Al substituting for Cu at the metastable Σ5 (310)[001] symmetric tilt grain boundary in θ-CuAl2, one antisite atom per 0.91 nm²; DFT-PBEsol (remark: not checked against measurements); min E_seg vs. substitutional solute in bulk CuAl2 (E_seg < 0: segregation favored): -0.29 eV